Computed values

We ran hybrid DFT (HSE06) on In5AlP4As2 (P3m1) (on the lattice of Ga5AlP4As2) and found that its calculated bandgap is 0.67 eV. When BiSbTe2Br2 (Pm) is calculated with RS-DDH, the calculated bandgap is 1.52 eV. When ZrGa2In (P4/mmm) is calculated with hybrid DFT (HSE06), the calculated bandgap is 0.00 eV. We ran SCAN on Ti3Mo2Zr3C8 (P3m1) and found that its calculated bandgap is 0.00 eV.